Q: What does DFT (r2SCAN) give for an O atom (bonded to 2 Ga and 1 Zn; 3.71 Å from the defect) at interstitial H (charge +1; as a hydroxyl; nearest metals Ga at 2.4 Å, Zn at 2.6 Å, Zn at 2.6 Å, Ga at 2.8 Å and Zn at 3.1 Å) in amorphous In-Ga-Zn-O (In:Ga:Zn = 1:3:6) (remark: not checked against measurements; a learned potential made the glass; without the cell's charged background, about 0.2 eV higher per unit of positive charge; with the core hole its sign may differ)?
A: The initial-state O 1s binding energy relative to the average for oxygen in the defect-free film is 0.66 eV and the initial-state contribution to the O 1s binding energy shift, referenced to the same atom with no defect present is 0.12 eV.

Task: estimate the r2SCAN+rVV10 result for Nb interstitial inside the layer of free-standing monolayer 2H-MoS2.
Answer: stable charge state at midgap Fermi level 0.00 e

Q: What does HSE06 on r2SCAN+rVV10 geometries give for antipolar orthorhombic (Pbca) Hf0.5Zr0.5O2 with Se on 6.25% of the anion sites (stress-free, one quasi-random Hf16Zr16O60Se4 cell) (remark: not checked against measurements; the antipolar phase is strongly distorted)?
A: The highest occupied level relative to that of the polar Pca2_1 phase, aligned at the anions is 0.33 eV and the conduction band minimum relative to that of the polar Pca21 phase (aligned at the anions) is -0.01 eV.

Q: What does DFT (r2SCAN) give for the O–Mg complex (O_i–Mg_Si) in 4H-silicon carbide (P6_3mc) (4H polytype, charge +1, Cs symmetry, local vibrational mode: the only one, mainly a stretch of C-O)?
A: The harmonic ¹⁶O → ¹⁸O isotope shift for the defect O atom is -27.5 1/cm and the Δν_harm (¹²C→¹³C, one C at 1.33 Å from defect O) is -27.4 1/cm.

Q: What does ωB97M-V//ωB97X-D3(BJ) give for an intermediate in the gas-phase exchange of ligands between Ir(CH3)3F3 and Al(CH3)3 to give Ir(CH3)4F2 and Al(CH3)2F (doublet, whose only reacting bonds are the old Al-C and the new Al-F, off the path) (remark: not checked against measurements; strong spin-orbit coupling is left out)?
A: The enthalpy relative to the separated reactants at 298 K is -189.1 kJ/mol.

Q: What does r2SCAN+rVV10 give for anatase TiO2 with 1 Sc for Ti and 1 P for Ti in 16 formula units (lowest arrangement found, stress-free, space group P1) (remark: not checked against measurements)?
A: The largest oxygen shift from the ideal position is 0.60 Å.

Task: estimate the r2SCAN+rVV10 result for a shorted capacitor of polar (Pca21) Hf0.5Zr0.5O2 (111) between Ru(0001) electrodes (6 cation planes thick, ordered alloy, hcp Ru strained to fit the film, abrupt single-domain model, polarization counted from cubic fluorite, with Sr in place of all the outermost cations and 1 O removed for each outermost cation at its top interface, polarized toward the top interface, at the interface that the polarization points away from) (remark: not checked against measurements).
Answer: areal density of O(film)–Ru(electrode) contacts 11.0 per nm², minimum distance between O in the film and Ru in the electrode 1.98 Å, mean contact distance between the film's oxygen and the electrode's ruthenium atoms 2.19 Å, areal density of Zr(film)–Ru(electrode) contacts 17.7 per nm², minimum distance between Zr in the film and Ru in the electrode 2.97 Å and mean contact distance between the film's zirconium and the electrode's ruthenium atoms 3.45 Å

Task: estimate the harmonic transition-state theory on rev-vdW-DF2 result for the Langmuir–Hinshelwood step Ta(CH3)3Cl2* + H* → Ta(CH3)2Cl2* + CH4* on H-precovered (13.8 H per nm²), Si-terminated TaSi2(10-12) (slab area 1.53 × 10⁻¹⁴ cm² per cell) (remark: this method missed its lab check on clean surfaces' barriers; the surface itself rearranges; the layer rearranges into a higher form than its reference, and a lower one may exist; may be too fast, as any rise to the separated fragments isn't counted).
Answer: base-10 logarithm of the per-site forward rate constant in s⁻¹ at 200 °C and unit coverages -1.6, base-10 logarithm of the per-site forward rate constant in s⁻¹ at 300 °C and unit coverages 0.8 and base-10 logarithm of the per-site forward rate constant in s⁻¹ at 400 °C and unit coverages 2.4

Q: What does RPBE//r2SCAN+rVV10 give for the reaction Al* + 3 F* + 3 Htfac(g) → Al vacancy + Al(tfac)3(g) + 3 HF(g) (tfac = trifluoroacetylacetonate) at a top Al atom (originally bonded to 6 F) on α-AlF3(01-12) at its sixfold site (1.92 nm² cell) (remark: r2SCAN+rVV10 missed its lab check on which materials etch)?
A: The overall reaction energy per atom removed is 3.07 eV.

Task: estimate the hybrid DFT (HSE06) result for F on O's site next to Ga on Zr's site in monoclinic ZrO2 (P21/c) (charge +1, spin 1/2, on the O site with 3 Zr at a mean 2.09 Å, about C1 symmetry, nucleus: F with 2 Zr at 2.10 to 2.12 Å and 1 Ga at 2.40 Å, part of the defect, 2.78 Å from the atom with the most spin) (remark: a lower, rearranged state exists; in a test radical the isotropic part was over 25% off the all-electron value).
Answer: ¹⁹F principal hyperfine coupling constant (smallest in magnitude) 5.20 MHz, principal value of A(¹⁹F) with the second-largest magnitude -7.09 MHz, largest-magnitude ¹⁹F HFC tensor principal component -7.65 MHz and core spin-polarization component of the ¹⁹F isotropic HFCC -0.83 MHz

Task: estimate the DFT (r2SCAN) result for O at the coincidence interface of Cu(111) with Ti-terminated TiN(111) (substituting for Cu on the interface plane, one solute atom per 0.66 nm², matched at 4:3 surface cells, rotated by 30°, TiN strained by -2.4% and -2.4%) (remark: not checked against measurements; an idealized interface, with no sites tried inside the TiN; the solute relaxes over 1 Å off that site).
Answer: solute trapping energy relative to an interstitial site in bulk Cu, negative if trapped -2.35 eV

Task: estimate the hybrid DFT (HSE06) result for Fe_Mo–V_Se complex in free-standing monolayer 2H-MoSe2 (remark: may be a broken-symmetry spin state; such sites, shapes and spins missed their lab check).
Answer: total spin magnetisation (q = +1) 1 μ_B

Q: What does HSE06 on r2SCAN geometries give for an O atom (bonded to 2 In and 1 Ga; 3.06 Å from the defect) at an O vacancy (charge 0; the missing O was bonded to 2 In and 1 Ga; nearest metals In at 1.6 Å, Ga at 1.7 Å, In at 2.6 Å, In at 3.3 Å and In at 3.6 Å) in amorphous In-Ga oxide (In:Ga = 2:1) (remark: such values missed their lab check; a learned potential made the glass)?
A: The ¹⁷O quadrupolar coupling constant C_Q is 5.01 MHz.

Task: estimate the DFT-PBEsol result for zinc blende Al0.75Sc0.25N with Si on 2.08% of the cation sites and C on 2.08% of the anion sites (stress-free, one quasi-random Al35Sc12SiCN47 cell) (remark: not checked against measurements).
Answer: total energy relative to the wurtzite structure 88.6 meV per formula unit

Q: What does harmonic transition-state theory on rev-vdW-DF2 give for the decomposition of N2H4* to NH2NH* + H* over Rh(111) in the presence of coadsorbed cyclopentadienyl (Cp) at 1.3 nm⁻² (slab area 1.57 × 10⁻¹⁴ cm² per cell) (remark: this method missed its lab check on clean surfaces' barriers)?
A: The log10(k_f/s⁻¹) at 200 °C is 7.0, the log10(k_f/s⁻¹) at 300 °C is 8.1, the log10(k_f/s⁻¹) at 400 °C is 8.8 and the base-10 logarithm of the per-site reverse rate constant in s⁻¹ at 300 °C and unit coverages is 3.4.

Task: estimate the RPBE on r2SCAN geometries result for vacancy-mediated migration of Y in nickel disilicide (NiSi2) (Fm-3m) (Ni sublattice, paired with V_Ni, rich limits at the elemental references or the onset of spontaneous vacancy formation, other compounds not considered) (remark: the same calculation in r2SCAN missed its lab check; diffusion in real samples may be far faster).
Answer: activation energy of diffusion with equilibrium vacancies, Ni-rich 2.76 eV and activation energy of diffusion with equilibrium vacancies, Si-rich 1.83 eV

Q: What does ωB97M-V//ωB97X-D3(BJ) give for the gas-phase dissociative electron attachment e⁻ + YH(OiPr)2 → YH(OiPr) + OiPr⁻ (remark: not checked against measurements)?
A: The thermochemical reaction threshold ΔE(0 K) is 3.31 eV.

Task: estimate the r2SCAN on HSE06 geometries result for substitutional Cd on the In site (CdIn) in bixbyite indium(III) oxide (S = 1/2 center of charge 0 and roughly C2 symmetry, on the In site coordinated by 6 O at 2.19 Å on average).
Answer: summed spin population Σρ(Cd) 0.10 electrons, summed spin population Σρ(In) -0.02 electrons and summed spin population Σρ(O) 0.93 electrons

Task: estimate the r2SCAN+rVV10 result for the band of the antisymmetric deformation of CH3 bonded to C (4 modes per cell) at the reacting site after the step Ru(dmbd)(CO)3 → Ru(dmbd)(CO)2* + CO* (dmbd = 2,3-dimethylbutadiene) on bare Mo(110) (1.1 nm² cell) (remark: the product may have lower forms).
Answer: participation of the named motion in the band 79 %

Q: What does r2SCAN+rVV10 give for a C atom (bonded to 2 H, N and C; C-N 1.45 Å, C-C 1.53 Å; one of 2 alike) of intact adsorbed SiH2(NEt2)2 on amorphous InGaZnO4 with 6.9 OH per nm² (coverage 0.43 per nm²) (remark: one small patch, and a learned potential made the glass; the surface is metastable, as it has a lower form; at best metastable, as a reacted form is lower; a bond of the surface opens)?
A: The length of the shortest carbon–hydrogen bond is 1.09 Å, the length of the longest carbon–hydrogen bond is 1.10 Å and the vertical offset Δz from the highest non-H atom of the pre-adsorption surface is 3.2 Å.

Task: estimate the DFT (r2SCAN) result for a Ga atom (bonded to 5 O; 3.57 Å from the defect) at an O vacancy with one H 2.8 Å away (charge -1; as H on metal; the missing O was bonded to 3 Ga; the metals nearest to the vacant site are Ga at 1.5 Å, Ga at 1.7 Å, Ga at 2.2 Å, Ga at 3.2 Å and Ga at 3.3 Å) in amorphous In-Ga oxide (In:Ga = 1:5) (remark: not checked against measurements; a learned potential made the glass; metals trap two of the electrons, and in HSE06 such forms are almost never as stable as charge +1; without the cell's charged background, about 0.2 eV higher per unit of positive charge; with the core hole its sign may differ).
Answer: initial-state Ga 1s binding energy relative to the average for gallium in the defect-free film -0.02 eV and initial-state contribution to the Ga 1s binding energy shift, referenced to the same atom with no defect present -0.02 eV

Task: estimate the DFT (r2SCAN) result for Sn-for-Co substitution at the coincidence-site-lattice interface of CoSi2(111) (Si-terminated) and β-Si3N4(0001) (substitutional at the Co site under greatest compression, 0.49 nm² per solute, 4:1 supercell matching, rotation 0°, in-plane strain in Si3N4 of -1.2% and -1.2%) (remark: not checked against measurements; an idealized interface, with no sites tried inside the Si3N4; depends on the coverage, as the cell is narrow; the solute relaxes over 1 Å off that site).
Answer: solute segregation energy, referenced to a substitutional site in bulk CoSi2 (negative values favour segregation) -0.34 eV

Task: estimate the PBEsol with a finer k-mesh on r2SCAN+rVV10 geometries result for a short-circuited Pt(111)/Hf0.5Zr0.5O2(111)/Pt(111) capacitor with the film in the ferroelectric Pca2_1 phase (6 cation planes thick, ordered alloy, fcc Pt strained to fit the film, abrupt single-domain model, polarization counted from cubic fluorite, with 1 O added for each outermost cation at its top interface, polarized away from the top interface) (remark: the same calculation in HSE06 missed its lab check; an electrode reconstructed).
Answer: electron Schottky barrier height with polarization pointing away from the interface 2.68 eV, Φ_n (P pointing toward the interface) 2.13 eV, hole Schottky barrier height with polarization pointing away from the interface 1.32 eV and p-type SBH (polarization into the interface) 1.88 eV

Task: estimate the r2SCAN+rVV10 result for a single Cl adatom on bare rutile TiO2(110) (remark: this method missed its lab check on barriers; the search for paths was incomplete; may depend on the cell and k-mesh; depends on the slab's thickness).
Answer: E_d (hopping, easiest direction) 0.185 eV and adatom migration barrier for hopping in the second most favourable direction 0.905 eV